Computed values

At the RPBE-D3//r²SCAN+rVV10 level, Mo(NMe2)4 adsorbed on amorphous SiO2 with 4.1 OH per nm² (coverage 0.69 per nm², intact) (remark: the same calculation in r2SCAN+rVV10 missed its lab check; one small patch, and a learned potential made the glass; the surface is metastable, as it has a lower form; at best metastable, as a reacted form is lower in r2SCAN+rVV10) shows an adsorption energy, defined as E(adsorbate/surface) − E(surface) − E(free adsorbate) of -1.35 eV.

At the ωB97M-V//r²SCAN+rVV10 level, benzene adsorbed on Si(100)-(2×1), with one Cl on each dimer atom (coverage 0.85 per nm², intact) (remark: not checked against measurements) shows an adsorption energy, defined as E(adsorbate/surface) − E(surface) − E(free adsorbate) of -0.32 eV.